Computed values

| Compound | Space group | Case | Functional | Bulk modulus [GPa] |
|---|---|---|---|---|
| SiS2 | P42/nmc, #137 | - | LDA | 41 |
| Ta3Cr4 | I4/mmm | - | r2SCAN | 236 |
| Ca2SmIr intermetallic | Cmcm, #63 | - | SevenNet-0 (machine-learned potential) | 29 |
| Sb4N6O | Pnnm, #58 | - | r2SCAN | 65 |
| La4PdAuSn8 intermetallic | Cm, #8 | - | MACE-MPA-0 (machine-learned potential) | 64 |
| Sc6S2OSe6 | Imm2 | - | SevenNet-0 (machine-learned potential) | 14 |
| PtCo4Mo2GeSi4 | I4mm, #107 | - | MACE-MPA-0 (machine-learned potential) | 244 |
| LaOs2Cd2C (lanthanum osmium cadmium carbide) | P4/mmm, #123 | - | PET-OMAD-S (machine-learned potential) | 158 |
| PtRu2NiGe4 (platinum ruthenium nickel germanide) | Pm, #6 | - | PET-OMat-S (machine-learned potential) | 150 |
| ordered K0.5Rb2.5CuBr2 | C2/m, #12 | cell parameters taken from KRb5Au2Br4 | PBEsol | 12 |
| TaWCo6 intermetallic | I4mm, #107 | - | SevenNet-0 (machine-learned potential) | 261 |
| Mo3Co3Ni2 | Pmm2 | on the lattice of Mo3Co3Pt2 | PBEsol | 150 |